At the revTPSS level, GaAlMg2S5 (space group C2/m) (remark: doubtful: it includes the strain energy of another functional's geometry) shows a formation energy referenced to the P-3m1 phases of Mg2Ga2S5 and Mg2Al2S5 of 0.187 meV per atom.